Compound; Space group; System; Theory; Remark; Result; observed
(101̄7) Ag1 S2 Sc1 surface; R3̄m, No. 166; -; r²SCAN; perhaps lowered by a distortion; surface energy 0.46 J/m²; -
aluminum orthoarsenate (AlAsO₄); Cmmm, No. 65; -; HSEsol; -; formation energy -2.16 eV per atom; AlAsO4 (P3121): formation enthalpy -1431.1 kJ/mol (298.15 K)
MgZn3N2I2; Pbca; -; HSE; -; calculated least direct gap 3.12 eV; -
Al5 Mn7 Ni4; P4mm, No. 99; -; r²SCAN; -; "shear modulus 76 GPa; Young's modulus 184 GPa"; -
As4 Cd5 Mg1; Ibca, No. 73; -; r2SCAN+rVV10; -; "shear modulus 22 GPa; Young's modulus 58 GPa"; -
Ga1 Hf1 Sb1; Fdd2, No. 43; element: Sb; r2SCAN+rVV10, harmonic; -; root-mean-square displacement of Sb along one axis at 298 K by r2SCAN with dispersion forces 0.071 Å; -
W2RhPt3; Pmm2; spin-orbit: if heavy; Ziman's formula (on r2SCAN's electron-phonon coupling, with PBEsol's spin-orbit correction); -; rise of the phonon-limited resistivity with temperature at 300 K in r2SCAN, with any correction for spin-orbit coupling 0.357 % per K; -
B3 Mo2 W1; Cmcm, No. 63; -; r2SCAN+D4; -; bulk modulus 343 GPa; -
Mg2NiO4; Imma; -; r2SCAN+U; -; "shear modulus 70 GPa; Young's modulus 184 GPa"; -
Cs3Sc(BO3)2; P21; temperature: 300; Boltzmann equation in r2SCAN; -; "mean lattice thermal conductivity in r2SCAN at 300 K 0.56 W/(m K); lattice thermal conductivity in its worst direction at 300 K by the Boltzmann equation in r2SCAN 0.38 W/(m K); ratio of the best direction's lattice thermal conductivity to the worst's at 300 K by the Boltzmann equation in r2SCAN 1.70; mean width of the phonons, as a share of their frequency, at 300 K by the Boltzmann equation in r2SCAN 5.56 %; share of the lattice thermal conductivity that is tunnelling between modes at 300 K by the Boltzmann equation in r2SCAN 36.47 %"; -
Li5MgHf18N24; Cm; -; r²SCAN; -; "contrast of the reflectance between polarisations at 633 nm 25 points; mean ε2 of the transitions between bands from 800 to 2500 nm 8.2; mean absorption of a small sphere in water from 700 to 1350 nm 23.1 μm² per μm³; mean absorption of a small sphere in water from 400 to 700 nm 12.8 μm² per μm³"; -
Mg1 Zn3; Pm3̄m, No. 221; -; GGA-PBEsol; -; "shear modulus 25 GPa; Young's modulus 67 GPa"; -
La4Hf3O12; R-3; -; r²SCAN; -; "shear modulus 81 GPa; Young's modulus 206 GPa"; -
Ga2 O7 Ti2; C2/m, No. 12; -; r²SCAN; -; "shear modulus 66 GPa; Young's modulus 174 GPa"; -
Cd1 Cu1 S2 Tl1; I4̄m2, No. 119; -; r²SCAN; -; volume 22.4 Å³ per atom; -
Tl2LaBr5; Pnma; -; r2SCAN+rVV10; -; "density 6.14 g/cm³; energy above competing phases -28 meV/atom; cohesive energy 3.70 eV/atom"; Tl2LaBr5 (Pnma): density 5.98 g/cm³ (single crystal, Ce-doped)
arsenic(III) selenide (As₂Se₃); C2/m, No. 12; -; r2SCAN+rVV10; -; "density 5.31 g/cm³; energy above competing phases 14 meV/atom; cohesive energy 2.97 eV/atom"; "As2Se3 (amorphous, glass): density 4.64 g/cm³; As2Se3 (phase not stated): cohesive energy 2.93 eV per atom (heats of formation)"
chalcopyrite CdGeAs2; I-42d; -; r2SCAN+rVV10; -; volume 24.9 Å³ per atom; -
tantalum orthoborate (TaBO₄); I4₁/a, No. 88; -; HSE; -; formation energy -2.58 eV per atom; -
Ir1 Pt1 W1; Imm2, No. 44; -; r²SCAN; -; "density 21.15 g/cm³; energy above competing phases 62 meV/atom; cohesive energy 7.22 eV/atom; states at Fermi level 0.52 per eV per atom"; -
B1 In3 Zr5; P6₃/mcm, No. 193; -; GGA-PBEsol; -; "shear modulus 64 GPa; Young's modulus 160 GPa"; -
Na5 Ni1 O4; Pbca, No. 61; temperature: 300; r2SCAN+U; -; "share of the heat-carrying phonons' scattering that is by four-phonon collisions at 300 K by the Boltzmann equation in r2SCAN+U 5.0 %; free path beyond which half of the heat is carried at 300 K by the Boltzmann equation in r2SCAN+U 27.8 nm"; -
yttrium oxide iodide (YOI); Pnma, No. 62; -; r2SCAN+rVV10; -; "density 5.47 g/cm³; energy above competing phases 131 meV/atom; cohesive energy 5.80 eV/atom"; -
Li4 Nb3 O12 Ta1; R3, No. 146; -; r²SCAN; -; bulk modulus 121 GPa; -